Calculated properties

## titanium tin selenide (TiSn2Se6) (space group C2/m), on the lattice of ZrSn2Se6
r²SCAN+D3(BJ) results
remark: without LO-TO splitting
highest Γ-point phonon frequency: 258 cm⁻¹

## LaTiPd2 intermetallic (space group P4/mmm), on the lattice of LaScPd2
rev-vdW-DF2 results
computed bandgap energy: 0.0 eV

## PbZn4Te2Se3 (space group Cm), on the lattice of PbCd4Te2Se3
HSEsol+SOC results
computed bandgap energy: 1.7 eV

## AuCu4 intermetallic (space group I4/mmm)
PET-MAD-S 1.6 (machine-learned potential) results
remark: without LO-TO splitting
highest Γ-point phonon frequency: 225 cm⁻¹

## lithium lanthanum scandium telluride (Li2LaScTe4) (space group P2/m)
r2SCAN meta-GGA results
computed bandgap energy: 1.2 eV

## Os3As2 (space group P-3m1)
HSE06 hybrid DFT results
second-order elastic constant C33: 297.6 GPa
second-order elastic constant C44: 116.2 GPa
Poisson's ratio (Hill): 0.362
longitudinal sound velocity vl (polycrystalline): 4.758 km/s
transverse elastic wave velocity in the polycrystal: 2.213 km/s
θD from the mean sound velocity: 298.9 K

## Sn3Pb3Si4Ge2 (space group Cm)
HISS results
mixing energy relative to Sn3Si2Ge and Pb3Si2Ge in the Imm2 structure: 8.453 meV/atom

## CsRbTe (space group F-43m)
DFT (PBEsol) results
electron effective mass: 0.31 m0

## Hf3BN (space group R3m)
r²SCAN+D3(BJ)-ATM results
atomic volume: 15 Å3/atom

## lanthanum gallium telluride (La2GaTe) (space group P4/mmm)
HSE06 hybrid DFT results
remark: without LO-TO splitting
highest Γ-point phonon frequency: 158 cm⁻¹

## Al2CO (space group I-42d)
DFT (PBEsol) results
hole eff. mass (directional harmonic avg.): 1.274 m0
arithmetic mean of the Voigt and Reuss shear moduli: 77.97 GPa
E_VRH: 201.2 GPa
second-order elastic constant C11: 197.3 GPa
second-order elastic constant C12: 148.3 GPa

## titanium hafnium carbide (Ti2HfC3) (space group Immm)
HSE06 hybrid DFT results
compression modulus: 261 GPa